Computed values

At the r2SCAN+rVV10 level, the point defect Ni_Pd in Ca4PdAg [P4/mcc] (substituted fraction x = 1/4) shows a substitutional energy of 1.61 eV. According to PET-OMat-S (machine-learned potential), the point defect Bi_Te in Mo2ReS5Te [Cm] (substituted fraction x = 1/4) (remark: doubtful: it includes the strain energy of another functional's geometry) has a substitutional energy of 0.17 eV. At the r2SCAN+rVV10 level, the point defect As_S in alpha-YSF (substituted fraction x = 1/8) shows a substitutional energy of 3.57 eV. At the DFT (PBEsol) level, the point defect C_Sn in alpha-Sn (substituted fraction x = 1/32) shows a substitutional energy of 2.95 eV. According to hybrid DFT (HSE06), the point defect S_O (site 3 of 3) in Y3BiO3 [P-1] (substituted fraction x = 1/12) (remark: doubtful: it includes the strain energy of another functional's geometry) has a substitutional energy of 2.75 eV. At the r2SCAN+SOC level, Bi substituting for P in YCo2P2 [P-3m1] (1 in 12) (remark: doubtful: it includes the strain energy of another functional's geometry) shows a substitutional energy of 3.28 eV. At the DFT (r2SCAN) level, the point defect Zn_Li in RbLiCrO4 [P63] (substituted fraction x = 1/6) (remark: doubtful) shows a substitutional energy of 2.11 eV. At the hybrid DFT (HSE06) level, the point defect Al_In in BaCu3InS4 [Ama2] (substituted fraction x = 1/4) shows a substitutional energy of -1.45 eV. According to DFT (PBEsol), the point defect Sc_Y in Y2Co3ZnGe4 [C222] (substituted fraction x = 1/6) has a substitutional energy of 0.61 eV. According to WC, the point defect Fe_Al (6-fold site) in sillimanite (Al2SiO5) (substituted fraction x = 1/8) (remark: doubtful: it includes the strain energy of another functional's geometry) has a substitutional energy of 5.02 eV. According to DFT (r2SCAN), Mo substituting for Ga in D03 Fe3Ga [Fm-3m] (1 in 8) (remark: doubtful) has a substitutional energy of 0.66 eV. According to SevenNet-l3i5 (machine-learned potential), Sb substituting for Te in Mg2Cd2S3Te [P3m1] (1 in 4) has a substitutional energy of 1.23 eV.